Computed values

- CsRbNa$_{2}$Ti$_{2}$O$_{6}$ [Amm2], +1.2% uniaxial strain along [100]: r²SCAN unit-cell parameter a 5.655 Å, cell parameter along the b axis 5.946 Å, unit cell dimension c 11.01 Å, theoretical density 4.091 g/cm3, mean nearest-neighbour distance 2.118 Å, d$_{min}$(Cs–first shell) 2.902 Å
- Cd$_{3}$N$_{2}$ [P-3m1], on the lattice of Ca3N2: HSE DOS near E$_{F}$ (about ±0.2 eV) 0.070 states/eV per atom
- Hf$_{4}$Nb$_{4}$InSn [Cmmm]: LDA DOS near E$_{F}$ (about ±0.2 eV) 0.821 states/eV per atom
- Hf$_{2}$P$_{2}$TeSe [Imm2]: BEEF-vdW E$_{form}$ -0.89 eV/atom